{"formula": "AgMg(110) on LaScO3(100) (orthorhombic perovskite structure)", "xc": "r2SCAN+rVV10 with HSE06 band edges", "φBn [eV]": 1.49}
{"formula": "6H SiC(0001)B on I41/amd CaCrO4(110)", "xc": "r2SCAN+rVV10 with HSE06 band edges", "VBO (SiC relative to CaCrO4) [eV]": 2.45, "CBO (SiC relative to CaCrO4) [eV]": 1.81}
{"formula": "tetragonal TiSb2(101)/cubic In2O3(110)", "xc": "r2SCAN+rVV10 with HSE06 band edges", "remark": "this method failed a lab check: a barrier's change between two metals on one substrate", "φBn [eV]": -0.34, "φBp [eV]": 2.94}
{"formula": "rhombohedral BaTiF6(11-20)/zinc-blende ZnTe(110)", "xc": "r2SCAN+rVV10 with HSE06 band edges", "VBO (BaTiF6 relative to ZnTe) [eV]": -5.38, "CBO (BaTiF6 relative to ZnTe) [eV]": -0.78}
{"formula": "4H-SiC covered by a-Sc0.6Hf0.4O1.7", "xc": "r2SCAN", "remark": "a learned potential made the glass", "insulator density [g/cm³]": 5.954, "insulator ε∞": 4.083}
{"formula": "Bi(0001) coating on zinc blende-structured SiC(110)", "xc": "r2SCAN+rVV10", "interfacial distance [angstrom]": 1.73}
{"formula": "I-42d SiO2(001) on I41/amd GdVO4(110)", "xc": "r2SCAN+rVV10", "work of separation W_sep [J m-2]": 2.04, "shortest interfacial contact distance [angstrom]": 1.60, "interface dipole potential [eV]": 3.05}
{"formula": "zircon-type HfSiO4(100)/trigonal Ho2O2Se(0001)", "xc": "r2SCAN+rVV10 with HSE06 band edges", "remark": "4f levels left out", "VBO (HfSiO4 relative to Ho2O2Se) [eV]": -4.66, "CBO (HfSiO4 relative to Ho2O2Se) [eV]": -0.33}